Simulation summary

| Crystal | Theory | Remark | Adsorption energy from the free atom, once it has entered or rearranged the surface [eV] |
|---|---|---|---|
| isolated Pt adatom at the B-type step (triangular microfacet) on Zn(0001) | r²SCAN+rVV10 | this method missed its lab check on metal adatoms; probably depends on the cell's size; one such structure, met by chance | -6.782 |
| single Ta adatom at a close-packed step of fcc Co(100) | RPBE | the same calculation in r2SCAN+rVV10 missed its lab check on metal adatoms; one such structure, met by chance | -7.043 |
| a single Rh adatom on bare wurtzite ZnO(10-10) | r²SCAN+rVV10 | this method missed its lab check on metal adatoms; a lower site may have been missed; one such structure, met by chance | -2.446 |
| a single W adatom on two layers of pseudomorphic Cu on Ru(0001) | r²SCAN+rVV10 | this method missed its lab check on metal adatoms; functionals disagree on its spin; the added element's arrangement is assumed; one such structure, met by chance | -4.954 |
| single W adatom on the Cu(111) surface alloy with 25 at.% Ru in the outermost layer | GGA-PBEsol | the same calculation in r2SCAN+rVV10 missed its lab check on metal adatoms; the added element's arrangement is assumed; one such structure, met by chance | -6.696 |
| isolated Ir adatom at the B-type step (triangular microfacet) on Au(111) | r²SCAN+rVV10 | this method missed its lab check on metal adatoms; probably depends on the cell's size; functionals disagree on its spin; one such structure, met by chance | -5.432 |
| a single Co adatom on Al(111) under 1.5% of biaxial compression | r²SCAN+rVV10 | this method missed its lab check on metal adatoms; functionals disagree on its spin; one such structure, met by chance | -4.681 |
| single Ru adatom on the Ta(110) surface alloy with 25 at.% Sb in the outermost layer | r²SCAN+rVV10 | this method missed its lab check on metal adatoms; the added element's arrangement is assumed; one such structure, met by chance | -7.107 |